{"formula": "monoclinic Sr₄Ce₄O₁₁(O₂)", "sg": "Pm", "xc": "r2SCAN", "incompressibility [GPa]": 120}
{"formula": "triclinic HgVO₃", "sg": "P1̄", "xc": "r2SCAN+rVV10", "incompressibility [GPa]": 52}
{"formula": "TlCa7W8O32", "sg": "P-4", "xc": "r2SCAN+U+rVV10", "incompressibility [GPa]": 87}
{"formula": "monoclinic YSc₂Ge₆SbTe₁₂", "sg": "C2/m", "xc": "r2SCAN+rVV10", "incompressibility [GPa]": 37}
{"formula": "monoclinic Si₃CO₄", "sg": "C2/c", "xc": "r2SCAN", "incompressibility [GPa]": 69}
{"formula": "cubic Ir₃Si₇", "sg": "Im3̄m", "xc": "r2SCAN", "incompressibility [GPa]": 206}
{"formula": "CuSeO4", "sg": "P-1", "xc": "r2SCAN+U+rVV10", "incompressibility [GPa]": 45}
{"formula": "hexagonal CaPdC₃", "sg": "P6/mmm", "xc": "r2SCAN", "incompressibility [GPa]": 121}
{"formula": "Gd3NTe3", "sg": "P21/c", "xc": "r2SCAN+rVV10", "incompressibility [GPa]": 52}
{"formula": "Na2Li8O5", "sg": "P4/nmm", "xc": "r2SCAN", "incompressibility [GPa]": 80}
{"formula": "trigonal TaW₈", "sg": "P3̄m1", "xc": "r2SCAN", "incompressibility [GPa]": 308}
{"formula": "orthorhombic LaTeCl", "sg": "Pnma", "xc": "r2SCAN+rVV10", "incompressibility [GPa]": 62}
{"formula": "tetragonal Ba₅Ge₃O", "sg": "P4/ncc", "xc": "r2SCAN+rVV10", "incompressibility [GPa]": 26}
{"formula": "hexagonal AcB₆", "sg": "P6̄m2", "xc": "r2SCAN", "incompressibility [GPa]": 116}
{"formula": "tetragonal LuCo₂B₂", "sg": "I4/mmm", "xc": "r2SCAN", "incompressibility [GPa]": 153}
{"formula": "rhombohedral ScTa₂C₃", "sg": "R3m", "xc": "r2SCAN", "incompressibility [GPa]": 261}
{"formula": "NbSbO5", "sg": "Cc", "xc": "PBEsol", "incompressibility [GPa]": 124}
{"formula": "orthorhombic CuMgO₂", "sg": "Cmme", "xc": "r2SCAN+U+rVV10", "incompressibility [GPa]": 170}
{"formula": "monoclinic InSi₁₈As₆", "sg": "C2/m", "xc": "r2SCAN", "incompressibility [GPa]": 39}
{"formula": "triclinic LiMgGa₃SiTe₂Se₆", "sg": "P1", "xc": "r2SCAN+rVV10", "incompressibility [GPa]": 35}
{"formula": "Zr3NbMoMnGe3", "sg": "P212121", "xc": "r2SCAN", "incompressibility [GPa]": 146}
{"formula": "orthorhombic InTiMo₂O₆", "sg": "Amm2", "xc": "r2SCAN", "incompressibility [GPa]": 71}
{"formula": "CrB-type PrNi", "xc": "r2SCAN", "incompressibility [GPa]": 62}
{"formula": "cubic Bi₃Sb₅O₁₂", "sg": "I4̄3m", "xc": "r2SCAN+rVV10", "incompressibility [GPa]": 67}